When Al1 Ga3 P3 Sb1 (Amm2) is calculated with WC (remark: doubtful: it includes the strain energy of another functional's geometry), the heat of formation is -0.32 eV atom⁻¹.

When Ir1 Rb1 Te2 (P6_3/mmc) is calculated with PBEsol+SOC (remark: doubtful: it includes the strain energy of another functional's geometry), the heat of formation is -0.48 eV atom⁻¹.